When Mo((CH3)3CN)2(CH3NCH2)(N(CH3)2) adsorbed on Mo/Si-terminated tetragonal MoSi2(110) is calculated with r²SCAN+rVV10//rev-vdW-DF2 (remark: the same calculation in rev-vdW-DF2 missed its lab check), the formation energy (against Mo(s), CH4(g), NH3(g) and H2(g)) is 9.06 eV. We ran r²SCAN+rVV10 on HBr/Si(111):OH, with each top-layer Si bonded to a single OH (coverage 0.87 per nm², intact) (remark: not checked against measurements; an idealized termination; at best metastable, as a reacted form is lower in r2SCAN+rVV10) and found that its adsorption energy (negative if bound) is -0.22 eV.